Formula & Case & Method & Remark & A(¹¹B) principal value (smallest in magnitude) [MHz] & Intermediate-magnitude principal value of A(¹¹B) [MHz] & Largest-magnitude principal value of A(¹¹B) [MHz] & Core-polarization correction to the ¹¹B Fermi-contact hyperfine coupling [MHz] \\
\hline
hexagonal boron nitride & nitrogen–boron divacancy, at the measured lattice, charge -1, spin 1/2, about C2v symmetry, nucleus: B with 3 N at 1.44 to 1.47 Å, 3.81 Å from the atom with the most spin, mean of 2 alike & DFT-HSE06 & in a test radical the isotropic part was over 25% off the all-electron value & 5.00 & 5.17 & 7.25 & -0.23 \\